First-principles data

With GW (G₀W₀@PBE), we obtain for B1 Cl1 Hf1 N2 (I-4m2) a calculated smallest direct gap of 4.482 eV.
Calculations on As2 Ga2 In1 Sb1 (Imm2) (-1% (001) biaxial strain) with LDA yield a volume of 25.5 Å³/atom.
Calculations on MgZnCl4 (P-4m2) (-2% uniaxial strain along [110]) with rev-vdW-DF2 yield a volume of 24.9 Å³/atom.
With PBEsol, we obtain for TaNb2C3 (C2/m) a density of states within about 0.4 eV of the Fermi level of 0.435 states/eV per atom.
With PBEsol, we obtain for F6 Ni1 Rb2 (Fm-3m) (+1% (001) biaxial strain) an energy relative to the unstrained cell of 0.024 meV/atom and a mean in-plane stress, positive in tension of 0.335 GPa.
With revPBE, we obtain for Al3 As2 P1 (Imm2) a bulk modulus of 69 GPa.
Calculations on O5 Ta2 (Pmmn) with r2SCAN+D3(BJ) yield a mean electron effective mass of 0.50 m_e.
Calculations on Y2CoAl8 (P4/mmm) with rSCAN yield a volume of 17.8 Å³/atom.